| formula | symmetry | case | theory | remark | net moment [μB/atom] |
|---|---|---|---|---|---|
| FeMn | Pm-3m, no. 221 | - | r²SCAN | - | 1.72 |
| CuCrSe2 | R3m | - | r²SCAN | - | 0.75 |
| V3HfO8 | Pmmm, no. 47 | - | PBE+U | - | 0.25 |
| 1T-chromium ditelluride | - | sheet, 4 layers | rVV10 | - | 0.82 |
| NiAs-type chromium monotelluride | - | (10-10)-oriented surface, 7.0 Å film | DFT-LDA | - | 1.95 |
| ilmenite cobalt titanate | - | (0001)-oriented surface, 18.4 Å film | GGA-PBEsol | - | 0.60 |
| Cr (chromium) | Im-3m, no. 229 | (001)-oriented surface, 4.2 Å film | r²SCAN | doubtful | 1.51 |
| NiCoB | Ima2, no. 46 | (010)-oriented surface, 7.4 Å film | GGA-PBE | - | 0.29 |
| Ga2AlTiO6 | R3, no. 146 | - | RPBE | - | 0.10 |
| Co (cobalt) | - | (0001) film, about 14 Å thick, with Ni for the outermost Co | vdW-DF-C09 | - | 1.32 |
| VAu4 | I4/m | (110) surface, 4.6 Å film | rSCAN | - | 0.53 |
| AlCrO2Cl2 | Pmm2, no. 25 | sheet, 1 layer | GGA-PBE | - | 0.50 |
| Fe (iron) | - | (001) film, about 13 Å thick | GGA-PBEsol | - | 2.34 |
| MnCaSi | P4/nmm, no. 129 | - | GGA-PBE | - | 0.67 |
| PVO4 | I-4, no. 82 | - | WC | - | 0.33 |
| CuRbBr3 | Pbcn, no. 60 | (010)-oriented surface, 12.2 Å film | DFT-LDA | not the ground state | 0.00 |